Calculated properties

We ran HSE06 on RbCeS2 in R-3m and found that its largest single-site spin moment (m_max) is 0.983 μ_B.